Computed values

wz-CdSe (P6_3mc) with 2.78% In substitution on the Cd sublattice, 4.9×10²⁰ cm⁻³, periodic dopant array, charge state q = 0, cell fixed to the undoped r2SCAN+rVV10 lattice, no SOC
functional: r2SCAN meta-GGA
remark: the same calculation in HSE06 missed its lab check
calculated change in the band gap on doping (between the host-like band edges): -0.069 eV

crystalline InGaZnO₄ (R3m) containing 4.9×10²⁰ cm⁻³ of substitutional Ta on 4% of the Ga positions, crystalline, Ga and Zn in distinct layers, ordered neutral dopants, lattice constants fixed at pristine r2SCAN values, SOC neglected
functional: TASK on r²SCAN geometries
remark: the same calculation in HSE06 missed its lab check
calculated change in the band gap on doping (between the host-like band edges): -0.036 eV

InSb:Si (F-43m, N_Si = 2.3×10²⁰ cm⁻³, 1.56% of Sb sites), periodic dopant array, charge state q = 0, cell fixed to the undoped r2SCAN+rVV10 lattice, no SOC
functional: TASK on r²SCAN geometries
remark: the same calculation in HSE06 missed its lab check
calculated change in the band gap on doping (between the host-like band edges): 0.002 eV

BAs (F-43m) with Be on 1.56% of the B sites (5.7×10²⁰ cm⁻³), periodic array of neutral dopants, at the undoped r2SCAN lattice, no spin-orbit coupling
functional: TASK on r²SCAN geometries
remark: the same calculation in HSE06 missed its lab check
calculated change in the band gap on doping (between the host-like band edges): -0.043 eV